HSE06 predicts that missing O atom with 2 H atoms added, near the boundary of amorphous Al2O3 on amorphous SiO2 (2.1 Å from interface 1 on the amorphous Al2O3 side) (remark: one site in one model; a metastable level; this method missed its lab check) has a thermodynamic charge-state transition energy (+2/+1) measured from the valence band top of amorphous Al2O3 of 4.56 eV and a thermodynamic charge-state transition energy (+1/0) measured from the valence band top of amorphous Al2O3 of 1.73 eV.